According to r2SCAN, Pd2Ag3Au (P-3m1) has a Pd 4d projected DOS at the Fermi level (states/eV per Pd atom) of 0.63, an Ag 4d projected DOS at the Fermi level (states/eV per Ag atom) of 0.042 and an Au 5d projected DOS at the Fermi level (states/eV per Au atom) of 0.073.